{"formula": "InAl2Ga2P3As2", "sg": "Cm", "xc": "GGA-PBEsol", "formation energy [eV/atom]": -0.38}
{"formula": "Y2SiCrO8", "sg": "I-4", "case": "at p = 6 GPa", "xc": "HSE", "theoretical band gap [eV]": 2.05}
{"formula": "ordered NiMo0.75W0.25Se4", "sg": "C2", "xc": "HSE12", "theoretical band gap [eV]": 0.00}
{"formula": "antifluorite dimagnesium germanide", "sg": "Fm-3m", "case": "uniaxially strained by -1% along [001]", "xc": "GGA-PBEsol", "energy relative to the unstrained cell [meV/atom]": 0.791, "uniaxial stress, positive in tension [GPa]": -1.052}
{"formula": "NpAu2Ge2", "sg": "I4/mmm", "xc": "GGA-PBEsol", "remark": "not the ground state", "magnetic moment [μB/atom]": 0.81}
{"formula": "FeIr2Zn", "sg": "R-3m", "case": "magnetic configuration: parallel", "xc": "r²SCAN", "remark": "doubtful", "volume [Å³/atom]": 13.6}
{"formula": "TaW5Mo4", "sg": "P4/mmm", "case": "biaxially strained by +3% in the (001) plane", "xc": "r²SCAN", "energy relative to the unstrained cell [meV/atom]": 44.48, "mean in-plane stress, positive in tension [GPa]": 14.51}
{"formula": "ZrTi2Se6", "sg": "C2/m", "xc": "HSE06+D3(BJ)", "remark": "doubtful", "theoretical band gap [eV]": 0.24}
{"formula": "Sc3CuO", "sg": "Cmcm", "case": "at 3 GPa", "xc": "r²SCAN", "lattice constant a [Å]": 3.272, "lattice constant b [Å]": 11.19, "lattice constant c [Å]": 8.594, "density [g/cm³]": 4.525, "mean distance to the nearest neighbour [Å]": 2.331, "shortest distance from Cu to its first shell of neighbours [Å]": 2.679}
{"formula": "Cs2MnBr4 (cesium tetrabromomanganate)", "sg": "I4/mmm", "xc": "GGA-PBEsol", "remark": "not the ground state", "bulk modulus [GPa]": 18}
{"formula": "HfTiPt3Ni3", "sg": "Fmmm", "case": "at 6 GPa", "xc": "r²SCAN", "density of states within about 0.4 eV of the Fermi level [states/eV per atom]": 0.436}
{"formula": "Mg2AgO6Cl", "sg": "R3", "xc": "SevenNet-l3i5 (machine-learned potential)", "remark": "doubtful: it relaxed to a cell whose proportions differ from the given one's by over 8%", "volume [Å³/atom]": 16.0}